Computed values

When an O atom (neighbours Zn at 1.85 Å (which has 4 O), In at 2.11 Å (4 O), In at 2.15 Å (6 O); 2.87 Å from the defect) at an O vacancy (charge +1; the missing O was bonded to 2 In and 1 Ga; nearest metals In at 1.9 Å, In at 2.2 Å, Ga at 2.9 Å, Ga at 3.2 Å and Zn at 3.2 Å) in low-density a-InGaZnO$_4$ model with ρ = 5.53 g·cm⁻³ is calculated with r2SCAN (remark: a learned potential made the glass; this form is never the stable one in HSE06), the s-orbital spin population in the atom's PAW sphere is 0.007 electrons and the p-orbital spin population in the atom's PAW sphere is 0.062 electrons.